* half-Heusler NbFeSb, -3% biaxial strain in (001), no Poisson relaxation: GW (G₀W₀@HSE06) theoretical lowest direct band-gap energy E<sub>dir</sub> 0.877 eV